Simulation summary

Formula & Symmetry & System & Method & Remark & ⁶⁹Ga isotropic hyperfine coupling [MHz] & ⁶⁹Ga anisotropic hyperfine parameter b (A∥ = a + 2b) [MHz] \\
\hline
wurtzite GaN & P63mc & B on Ga's site next to Mn on Ga's site, charge +2, spin 1, about Cs symmetry, nucleus: Ga with 4 N at 1.93 to 2.01 Å, 3.18 Å from the atom with the most spin, mean of 2 alike & r²SCAN on HSE06 geometries & the isotropic part lacks core polarization; in a test radical the isotropic part was over 25% off the all-electron value & 30.3 & 2.40 \\